Calculated properties

Hf₂GeSb in R3m by DFT-r2SCAN => average Bader charge of Hf 1.56 e, average Bader charge of Ge -1.79 e, average Bader charge of Sb -1.33 e
CuAlTeSe in Cc by DFT-r2SCAN => average Bader charge of Cu 0.32 e, average Bader charge of Al 2.09 e, average Bader charge of Te -1.11 e, average Bader charge of Se -1.31 e
KTlCl₄ in I4₁/a by r2SCAN+rVV10 => average Bader charge of K 0.87 e, average Bader charge of Tl 1.37 e, average Bader charge of Cl -0.56 e
ScAu₇Zn₅ in Imm2 by DFT-r2SCAN => average Bader charge of Sc 1.74 e, average Bader charge of Au -0.60 e, average Bader charge of Zn 0.49 e
Sc₂MnGeSi in C2/m by DFT-r2SCAN => average Bader charge of Sc 1.50 e, average Bader charge of Mn -0.06 e, average Bader charge of Ge -1.64 e, average Bader charge of Si -1.31 e
Sr₄(BO₃)₂(O₂) in P1̄ by DFT-r2SCAN => average Bader charge of Sr 1.63 e, average Bader charge of B 2.38 e, average Bader charge of O -1.41 e
Zn₂InAsO₆ in C2/c by DFT-r2SCAN => average Bader charge of Zn 1.35 e, average Bader charge of In 1.96 e, average Bader charge of As 2.84 e, average Bader charge of O -1.25 e
Ca₄Au in Fdd2 by DFT-r2SCAN => average Bader charge of Ca 0.76 e, average Bader charge of Au -3.06 e
Hf₂AlSn₃ in Amm2 by DFT-r2SCAN => average Bader charge of Hf 1.21 e, average Bader charge of Al 0.31 e, average Bader charge of Sn -0.91 e
Ca2InSbAs in P21/m by r2SCAN+rVV10 => average Bader charge of Ca 1.40 e, average Bader charge of In 0.01 e, average Bader charge of Sb -1.04 e, average Bader charge of As -1.78 e
CdPdTeO6 in P-31c by DFT-r2SCAN => average Bader charge of Cd 1.46 e, average Bader charge of Pd 1.53 e, average Bader charge of Te 3.37 e, average Bader charge of O -1.06 e
MgCo₃B₂ in P6/mmm by DFT-r2SCAN => average Bader charge of Mg 1.62 e, average Bader charge of Co -0.29 e, average Bader charge of B -0.37 e
Y3NiAl3Si2 in P-62m by DFT-r2SCAN => average Bader charge of Y 1.55 e, average Bader charge of Ni -2.23 e, average Bader charge of Al 0.75 e, average Bader charge of Si -2.33 e
ClO₂ in Pbca by r2SCAN+rVV10 => average Bader charge of Cl 1.73 e, average Bader charge of O -0.87 e
LiHfCoSn in F4̄3m by DFT-r2SCAN => average Bader charge of Li 0.82 e, average Bader charge of Hf 1.26 e, average Bader charge of Co -1.30 e, average Bader charge of Sn -0.77 e
SrCaCrF₇ in Pnma by r2SCAN+U => average Bader charge of Sr 1.75 e, average Bader charge of Ca 1.70 e, average Bader charge of Cr 2.06 e, average Bader charge of F -0.79 e
Sr₃PdZn₂ in Pnma by DFT-r2SCAN => average Bader charge of Sr 1.23 e, average Bader charge of Pd -1.45 e, average Bader charge of Zn -1.12 e
Li₄CuAl₃O₈ in R3̄m by DFT-r2SCAN => average Bader charge of Li 0.90 e, average Bader charge of Cu 1.41 e, average Bader charge of Al 2.58 e, average Bader charge of O -1.59 e
Sr₃AlBi₃ in Cmce by r2SCAN+rVV10 => average Bader charge of Sr 1.41 e, average Bader charge of Al 1.29 e, average Bader charge of Bi -1.83 e
V4WIr5 in P4/mmm by DFT-r2SCAN => average Bader charge of V 1.20 e, average Bader charge of W 0.92 e, average Bader charge of Ir -1.14 e
Zr₆MnAg in I4/mmm by DFT-r2SCAN => average Bader charge of Zr 0.38 e, average Bader charge of Mn -0.91 e, average Bader charge of Ag -1.38 e
Pb2AsI in R-3m by r2SCAN+rVV10 => average Bader charge of Pb 0.77 e, average Bader charge of As -0.97 e, average Bader charge of I -0.56 e
SrPd3Cu2 in P6/mmm by DFT-r2SCAN => average Bader charge of Sr 1.43 e, average Bader charge of Pd -0.49 e, average Bader charge of Cu 0.03 e
C4H10N4Si in P21 by r2SCAN+rVV10 => average Bader charge of Si 2.98 e, average Bader charge of C -0.37 e, average Bader charge of N -0.52 e, average Bader charge of H 0.06 e